Calculated properties

Y2GeSiO7 [Cm], -0.5% uniaxial strain along [001]
functional: GGA-PBE
strain energy: 0.146 meV atom⁻¹
uniaxial stress (tension positive): -0.539 GPa

Mg5Zn3SSe7 [R3m], on the lattice of Cd5Zn3SSe7
functional: GGA-PBEsol
mean NN distance: 2.525 Å
average of the 4 shortest interatomic distances from the Mg site: 2.575 Å

rhombohedral ordered RuGe0.25Si0.75 [R3]
functional: GGA-PBEsol
formation energy: -0.60 eV per atom

Zn4SSe3 [R3m]
functional: LAK
remark: doubtful: it includes the strain energy of another functional's geometry
formation energy: -0.94 eV per atom

trigonal Ti2Si3C5 [P3m1], under an applied pressure of 8 GPa
functional: GGA-PBE
average volume per atom: 11.2 Å³/atom

SnGe3 [P-4m2], +2% uniaxial strain along [110]
functional: GFN1-xTB (tight binding)
average volume per atom: 26.2 Å³/atom

trigonal rubidium manganese vanadium oxide Rb3Mn2VO8 [P-3m1]
functional: PBE+U
cell length a: 5.732 Å
lattice parameter c: 7.969 Å

tetragonal PbSiGe2 [P-4m2]
functional: DFT-LDA
C44: 47.10 GPa

orthorhombic Al3B5N8 [Pmm2], under an applied pressure of 2 GPa
functional: rev-vdW-DF2
average volume per atom: 9.8 Å³/atom

orthorhombic intermetallic AuBi4 [Ccce]
functional: DFT-LDA
DOS within ~0.2 eV of EF: 0.389 states/eV per atom

tetragonal lead titanate
functional: GGA-PBE
remark: doubtful: it relaxed to a cell whose proportions differ from the given one's by over 8%
formation energy: -2.29 eV per atom
experiment: formation enthalpy -286.5 kcal/mol (distorted CaTiO3 type, 298 K)

Ba2YNbO6 [P4/mmm]
functional: GGA-PBEsol
remark: doubtful: it includes the strain energy of another functional's geometry
formation energy: -3.05 eV per atom

LaAlO3 [Imma], +2.4% biaxial strain in the (001) plane
functional: GGA-PBEsol
remark: doubtful
hole conductivity effective mass (directional harmonic mean): 1.687 mₑ

Cs2NaAlCl6 [Fm-3m], -1% biaxial strain in the (001) plane
functional: PBE+D3(BJ)
remark: doubtful
hole conductivity effective mass (directional harmonic mean): 1.630 mₑ

monoclinic ordered Y3Sc0.5Ga0.5N4 [C2/m]
functional: GGA-PBE
formation energy: -1.47 eV per atom

orthorhombic lead tin oxide PbSn3O8 [Cmmm]
functional: DFT-LDA
remark: doubtful: it includes the strain energy of another functional's geometry
formation energy: -1.73 eV per atom

fcc cobalt
functional: DFT-LDA
net spin moment: 1.47 μ_B/atom
experiment: saturation moment per atom 1.7 μB (close-packed cubic)

cubic Mn3SbF12 [Im-3m]
functional: PBE+U
largest single-site spin moment (m_max): 4.460 μ_B

trigonal titanium platinum selenide TiPtSe4 [P-3m1]
functional: rev-vdW-DF2
formation energy: -0.75 eV per atom

cubic ordered Cd0.5Zn0.5In2O4 [F-43m], under an applied pressure of 20 GPa
functional: optB88-vdW
average volume per atom: 12.3 Å³/atom

orthorhombic cobalt nickel silicide Co2NiSi6 [Cmcm]
functional: PBE+D2
calculated E_gap: 0.00 eV

monoclinic zirconium titanium nickel silicide ZrTi2NiSi4 [Pm], +4.5% [100]/[010] shear strain
functional: DFT-LDA
DOS within ~0.2 eV of EF: 0.591 states/eV per atom

orthorhombic ordered Si0.5Ge0.5 [Pmm2]
functional: r2SCAN meta-GGA
average volume per atom: 21.3 Å³/atom

zinc-blende GaSb [F-43m], +3% biaxial strain in the (001) plane, other dimensions held
functional: GGA-PBE
lowest optical phonon frequency at Γ (imaginary shown as negative): 201.0 cm⁻¹